Calculated properties

[HSE06 on r2SCAN geometries] amorphous Ga-Zn oxide (Ga:Zn = 2:1), Ga atom (neighbours O at 1.86, 1.94, 1.98 and 2.03 Å; H at 1.86 Å; nearest metal Zn at 2.88 Å; 1.86 Å from the defect) with the most spin in its sphere at an O vacancy holding two H (charge +1; as H2; the missing O was bonded to 2 Ga and 2 Zn; nearest metals Ga at 2.2 Å, Ga at 2.3 Å, Zn at 2.3 Å, Zn at 2.4 Å and Zn at 3.4 Å) (remark: a learned potential made the glass; this form is never the stable one in HSE06): net s spin on the atom (in its PAW sphere) = 0.065 electrons, net p spin on the atom (in its PAW sphere) = 0.059 electrons, net d spin on the atom (in its PAW sphere) = 0.019 electrons
[RPBE at r2SCAN's lattice] zinc-blende carborundum, aluminum atom occupying a silicon lattice site paired with a phosphorus atom occupying a silicon lattice site (AlSi–PSi), 3C structure, net charge 0, Cs-symmetric geometry: mean distance from P to 4 C neighbours (for the defect's P) = 1.819 Å
[r2SCAN molecular dynamics] WSe2 (tungsten(IV) selenide), struck Se lattice atom, 2H, bonded to 3 W, 150-atom periodic cell, 0 K, lattice optimised with r2SCAN+rVV10, four-index PKA direction [-0.18 -0.82 1 0.12], 50° from the closest bond, path 0.8 Å from the W atom lying 4.1 Å ahead, ER = 51.4 eV (single run): distance of the struck atom from its site (at 6.07 fs) = 0.67 Å, distance of the struck atom from its site (at 8.15 fs) = 0.90 Å, distance of the struck atom from its site (at 12.47 fs) = 1.34 Å, distance of the struck atom from its site (at 18.24 fs) = 1.90 Å, distance of the struck atom from its site (at 27.93 fs) = 2.65 Å, distance of the struck atom from its site (at 41.49 fs) = 2.97 Å
[rev-vdW-DF2//r2SCAN+rVV10] bare (110)-oriented GaAs substrate, etch step (*As)2(*AsH)GaBr → the surface without it + GaBr(g) (GaBr leaving; once the site has reacted with 1 HBr), A_cell = 1.35 nm² (remark: not checked against measurements; a spin crossing wasn't calculated; it's only for a move to another site; the saddle may be that of another motion): overall barrier (largest rise from any state to a later one, desorption included) = 2.24 eV
[r2SCAN meta-GGA] bare TiN(100) + 8.4 F/nm², recoil ejection of TiF from the surface, recoil group: whole TiF, direction: outward normal, Ti-N bonds to surface: 5, depth of group's Ti below highest atom: 1.77 Å, cell: 0.71 nm², temperature: 0 K: mean length of its Ti-N bonds to the surface (before the kick) = 2.17 Å, Ti-F bond length within the group (before the kick) = 1.77 Å, total Bader charge of the group (before the kick) = 1.45 e, Bader charge of the kicked Ti (before the kick) = 2.04 e, mean Bader charge of the N bonded to it (before the kick) = -1.65 e
[r2SCAN meta-GGA] interstitial F in amorphous Ga-Zn oxide (Ga:Zn = 5:1), Fermi level at the conduction band minimum, against ½F2 (remark: a learned potential made the glass; not checked against measurements): standard deviation over sites of the formation energy (charge -1) = 0.18 eV
[r2SCAN+rVV10 on rev-vdW-DF2 geometries] clean (10-10) facet of GaN, ordered monolayer of the carboxylic acid C8H8O2 (R-COOH → RCOO* + H*, R = benzyl, H* on a surface anion), packing density 4.06 molecules/nm², 2 per supercell (remark: this kind of calculation missed its lab check; such changes were mostly too negative): change in work function on coating (the step in the vacuum level, with no band bending) = -0.76 eV
[HSE06 hybrid DFT] HfO2 in Pca21, Al on Hf's site next to interstitial H, charge -1, spin 1/2, about C1 symmetry, nucleus: Hf with 7 O at 2.03 to 2.27 Å, 5.91 Å from the atom with the most spin (remark: this charge is never the stable one; the electron may be partly the host's own): net spin on the atom (in its Voronoi cell) = 0.004 electrons, net d spin on the atom (in its PAW sphere) = 0.003 electrons
[CCSD(T)//ωB97X-D3(BJ)] gas-phase dissociative ionization e⁻ + Ni(MeCp)(OH) → Ni(MeCp) + OH⁺ + 2 e⁻ (remark: not checked against measurements): thermochemical threshold energy at 0 K = 17.10 eV
[r2SCAN meta-GGA] TiSi2 (titanium disilicide) in Cmcm, Mg solute, element-rich limits at μi = μi(pure element) or where a vacancy formation energy reaches zero, other compounds neglected (remark: not checked against measurements): equilibrium activation energy of diffusion as an interstitial, from its most stable site (Ti-rich) = 6.13 eV, equilibrium activation energy of diffusion as an interstitial, from its most stable site (Si-rich) = 5.42 eV
[HSE06 hybrid DFT] HfZrO4 in Pc, Sc on Hf's site next to Sr on Hf's site, polar orthorhombic phase, Hf and Zr in alternate (001) planes, charge 0, spin 1/2, about C1 symmetry, nucleus: O with 2 Hf at 2.04 to 2.13 Å and 1 Zr at 2.16 Å, 4.56 Å from the atom with the most spin (remark: a lower, rearranged state exists): isotropic ¹⁷O hyperfine coupling a = -2.55 MHz, axial ¹⁷O hyperfine coupling b (A∥ = a + 2b) = -2.68 MHz, quadrupole coupling eQVzz/h of ¹⁷O = 1.49 MHz, field-gradient asymmetry η = 0.62, net spin on the atom (in its Voronoi cell) = 0.015 electrons, net p spin on the atom (in its PAW sphere) = 0.013 electrons
[r2SCAN+rVV10] amorphous-phase As2Se3, reaction Se-Se + H2 → Se-H + H-Se of one molecule with one Se-Se bond, at one 2.37 Å bond picked for a low transition state, with the attacked Se bonded to 1 Se and 1 As, and the leaving Se to 1 Se and 1 As at an angle of 86° to the bond, before the molecule comes (remark: a learned potential made the glass): Bader charge of the attacked Se = -0.15 e, Bader charge of the leaving Se = -0.19 e
[HSE06 ΔSCF on r2SCAN+rVV10 geometries] bare (010) β-Ga2O3, surface Ga atom (bonded to 3 O, and to O of the adsorbate; 0.1 Å below the adsorbate-free surface's top heavy atom) beside the adsorbed product of the step H2O → OH* + H* (H2O dissociates at a bond to H), adsorbate coverage of 0.73 per nm² (remark: its lab check passed, but had no case like this; the surface is metastable, as it has a lower form; the product may have lower forms): core-level Ga 2p3/2 binding-energy shift (relative to the substrate's own line) = 0.77 eV
[HSE06 hybrid DFT] A-type lanthanum sesquioxide, aluminum atom occupying a lanthanum lattice site (AlLa), charge -1, spin 1/2, about Cs symmetry, nucleus: La with 7 O at 2.35 to 2.70 Å, 8.62 Å from the atom with the most spin (remark: hardly checked against measurements for such a metal; the cell is far too small for this state; the orbital term is left out, and may be large; the isotropic part lacks core polarization): principal ¹³⁹La hyperfine value (smallest in size) = 13.1 MHz, principal ¹³⁹La hyperfine value (middle in size) = 13.7 MHz, principal ¹³⁹La hyperfine value (largest in size) = 14.0 MHz
[LAK on r2SCAN geometries] amorphous oxide of Ga and Zn in the atomic ratio 1:5, O atom (bonded to 4 Zn; 3.85 Å from the defect) at an O vacancy holding one H (charge -1; as H on metal; the missing O was bonded to 1 Ga and 3 Zn; nearest metals Zn at 1.6 Å, Zn at 2.2 Å, Zn at 2.2 Å, Ga at 2.3 Å and Zn at 3.3 Å) (remark: such values missed their lab check; a learned potential made the glass; it may ionize in a larger cell; metals trap two of the electrons, and in HSE06 such forms are almost never as stable as charge +1; the sign means little, as η is near 1): quadrupole coupling C_Q of ¹⁷O = -1.54 MHz
[harmonic transition-state theory on r2SCAN+rVV10//rev-vdW-DF2] the reaction Rh(acac)3* → Rh(acac)2* + acac* on Rh(211) precovered with 0.6 CH3 per nm², 1.78 nm² cell, acac: acetylacetonate (remark: the same calculation in rev-vdW-DF2 missed its lab check on clean surfaces' barriers; the energy of spin polarization is rev-vdW-DF2's; DFT didn't follow the whole path; the slab's lower magnetic state isn't used; may be too fast, as any rise to the separated fragments isn't counted): log10 of the forward rate constant in s⁻¹ (200 °C) = 4.3, log10 of the forward rate constant in s⁻¹ (300 °C) = 5.8, log10 of the forward rate constant in s⁻¹ (400 °C) = 6.8
[LDA on r2SCAN+rVV10 geometries] a shorted capacitor of polar (Pca21) Hf0.5Zr0.5O2 (001) between O-ended RuO2(100) electrodes, 8 cation planes thick, ordered alloy, rutile RuO2 strained to fit the film, abrupt single-domain model, polarization counted from cubic fluorite, with 1/2 O removed and 1/2 N added for each outermost cation at its top interface, at the top electrode (remark: the same calculation in r2SCAN+rVV10 missed its lab check; an electrode reconstructed; sensitive to spin; includes any change in the interface's bonding): change in the electron barrier on polarization switching (pointing away from the electrode minus toward it) = 0.87 eV
[r2SCAN molecular dynamics] AlF3 (aluminium trifluoride), struck F lattice atom, 176-atom α-AlF3 supercell at 0 K, 2-fold Al-coordinated recoil atom, direction ≈ [-1010] + 3°, 78° to the nearest bond, b = 0.2 Å for the F atom 3.4 Å ahead, one trajectory, T_recoil = 20.6 eV: time of the highest potential energy = 77.7 fs, distance of the struck atom from its site (at the highest potential energy) = 2.47 Å, closest Al-Al approach in the cell = 2.99 Å, closest Al-F approach in the cell = 1.47 Å, closest F-F approach in the cell = 1.40 Å
[PBE0-D3(BJ)/SMD//B3LYP-D4] aqueous-phase reaction of OH⁻ with Si(SiH3)(OH)2-SiH3 (Si cluster model) that breaks the Si-Si bond, 6 additional explicit water molecules, 1 M etchant, associative mechanism (remark: this method missed its lab check; the change with temperature is unreliable): log10 of the Eyring rate per bond in s⁻¹ (80 °C, 1 mol/L of etchant) = 3.9
[HSE06 hybrid DFT] diamond cubic Si in Fd-3m, Pt on Si's site next to Sn on Si's site, charge +1, spin 1/2, about Cs symmetry, nucleus: Si with 4 Si at 2.35 Å, 3.76 Å from the atom with the most spin, mean of 2 alike: net spin on the atom (in its Voronoi cell) = 0.029 electrons, net s spin on the atom (in its PAW sphere) = 0.002 electrons, net p spin on the atom (in its PAW sphere) = 0.012 electrons, net d spin on the atom (in its PAW sphere) = 0.001 electrons
[r2SCAN+rVV10] ZrSSe monolayer (S-Zr-Se from the bottom) on SnS2, the upper layer displaced by 1/6 of the long diagonal of the cell relative to AbC CbA stacking, stacking written bottom to top (capitals = anions), both layers on one strained lattice, AbC AcB at 1/3 (remark: not checked against measurements): energy relative to AbC AcB stacking = 37.33 meV per unit cell, interlayer spacing between the facing atomic planes = 3.406 Å, electrostatic potential step (vacuum above minus below) = -92.4 mV
[rev-vdW-DF2] reaction Si3H8* → SiH3SiHSiH3* + H* on Si-terminated tetragonal MoSi2(112) precovered with 3.6 (Cp) per nm², slab cell with a surface area of 1.65 nm² (remark: the barrier may be too high, as the path starts above the reactants' lowest state; the layer rearranges into a higher form than its reference, and a lower one may exist; the search may have missed a lower arrangement of the layer): Si-H distance in the transition state (breaking bond) = 1.79 Å, magnitude of the transition state's imaginary frequency (rigid slab) = 501 cm-1, net Bader charge on the adsorbate in the transition state = -0.25 e, zero-point correction to the forward barrier = -0.10 eV
[LAK on r2SCAN geometries] amorphous phase of In-Ga-Zn-O with 2:3:1 cation stoichiometry, O atom (bonded to 1 In and 2 Ga; to 2 In and 2 Ga without the defect; 3.28 Å from the defect) at an O vacancy (charge 0; the missing O was bonded to 1 In, 1 Ga and 2 Zn; nearest metals Ga at 1.3 Å, Zn at 1.8 Å, Zn at 1.9 Å, In at 2.4 Å and In at 3.3 Å) (remark: such values missed their lab check; a learned potential made the glass; the sign means little, as η is near 1): quadrupole coupling C_Q of ¹⁷O = 3.25 MHz
[r2SCAN + Landauer transport] Ti_Ni substitutional defect at the (101) twin boundary of MnP-type NiSi, 0.99 solute atoms/nm² (remark: this method missed its lab check on pure metals' clean boundaries; a lower structure may exist; may not be converged): specific resistance added to the clean boundary's = 0.030 fΩ m², specific resistance = 1.70 fΩ m², mean electron reflection probability = 51.5 %, Landauer conductance per area = 0.3026 ×10¹⁵ S/m²
[HSE06 on r2SCAN geometries] amorphous In-Ga-Zn oxide (In:Ga:Zn = 3:1:1), hydroxyl's H at interstitial H (charge +1) (remark: such values missed their lab check, which had only other elements; a learned potential made the glass; some sites aren't minima in HSE06; some sites include a lasting rearrangement of the glass): size of the quadrupole coupling C_Q of ²H (mean over 32 sites) = 0.244 MHz, size of the quadrupole coupling C_Q of ²H (lowest of 32 sites) = 0.141 MHz, size of the quadrupole coupling C_Q of ²H (highest of 32 sites) = 0.305 MHz, scatter (1σ) of the size of the quadrupole coupling C_Q of ²H (over 32 sites) = 0.041 MHz, size of the quadrupole coupling C_Q of ²H (mean over the 5 sites where its O is bonded to 2 In and 1 Zn) = 0.264 MHz, size of the quadrupole coupling C_Q of ²H (mean over the 13 sites where its O is bonded to 3 In) = 0.240 MHz
[r2SCAN with HSE06 band edges] ordered ZnSe0.25S0.75 in P-43m, carbon atom occupying a sulfur lattice site (CS), alloy with an ordered atomic arrangement: lowest stable charge = -2 e
[ωB97X-D3(BJ)] gas-phase proton-transfer reaction SiH2Cl2 + CH3CH2OH → SiHCl2OCH2CH3 + H2: Si-O distance (new bond in the first product) = 1.61 Å, Si-O Mayer bond order (new bond in the first product) = 1.26, Hirshfeld charge on the Si in the first product = 0.41 e, H-H distance (new bond in the second product) = 0.76 Å, H-H Mayer bond order (new bond in the second product) = 1.00
[PBEsol ΔSCF on r2SCAN+rVV10 geometries] H/Si0.5Ge0.5(100)-(2×1) with two H per dimer, one on each atom, In atom (in C2H6In; bonded to 2 C, and to Si of the surface) of the adsorbed product of the step Si-H* + InMe3 → Si-InMe2* + CH4, adsorbate coverage of 0.82 per nm² (remark: its lab check passed, but had no case like this; one random arrangement of the alloy; its calibration, in a metal, may not carry over; the product may have lower forms): core-level In 3d5/2 binding energy (from the vacuum level of the adsorbate-free surface, calibrated to one measured line) = 449.09 eV
[HISS] V_O near the interface of orthorhombic HfO2 with its (100) face on amorphous Al2O3, depth 5.9 Å in o-HfO2 (from interface 1), 3-fold Hf-coordinated site (remark: one site in one model; shallow levels aren't counted; the defect moves or rebonds away from this site): stable charge with the Fermi level at the VBM of orthorhombic HfO2 = 2 e, stable charge with the Fermi level at the CBM of orthorhombic HfO2 = -2 e
[transition-state theory on HSE06-D3(BJ)//r2SCAN+rVV10 with a ωB97M-V cluster correction] fluorine-terminated germanium (110) with one Ge-F bond per top-layer atom, etch step (*Ge)(*GeF)GeF2 + HCl(g) → (*Ge)GeClF2 + *GeHF (HCl breaking the Ge-Ge chain bond; once the site has reacted with 1 F2), A_cell = 1.36 nm² (remark: r2SCAN+rVV10 missed its lab check on barriers): log10 of the rate of crossing the barrier in s⁻¹ (from the gas at 1 Torr, per free site, 25 °C) = -19.1, log10 of the rate of crossing the barrier in s⁻¹ (from the gas at 1 Torr, per free site, 250 °C) = -9.4, log10 of the rate of crossing the barrier in s⁻¹ (from the gas at 1 Torr, per free site, 600 °C) = -4.2, log10 of the rate constant of crossing the barrier in s⁻¹ (from the adsorbed state, 25 °C) = -15.1, log10 of the rate constant of crossing the barrier in s⁻¹ (from the adsorbed state, 250 °C) = -3.1, log10 of the rate constant of crossing the barrier in s⁻¹ (from the adsorbed state, 600 °C) = 3.2
[PBEsol on HSE06 geometries] α-quartz silicon(IV) oxide, sulfur atom occupying an oxygen lattice site paired with a silicon-site vacancy (SO–VSi), charge -1, spin 1/2, about C1 symmetry, nucleus: S with 1 O at 1.63 Å and 1 Si at 2.26 Å, part of the defect and with the most spin (remark: this charge is never the stable one): quadrupole coupling eQVzz/h of ³³S = -43.4 MHz, net spin on the atom (in its Voronoi cell) = 0.537 electrons
[PBEsol on r2SCAN geometries] Mo3Si in Pm-3n, dissolved W, rich limits set by the pure elements or spontaneous vacancies, ignoring other compounds (remark: the same calculation in r2SCAN missed its lab check; this route is in doubt): equilibrium activation energy of diffusion by Mo vacancies, from its most stable site (Mo-rich) = 5.52 eV, equilibrium activation energy of diffusion by Mo vacancies, from its most stable site (Si-rich) = 5.03 eV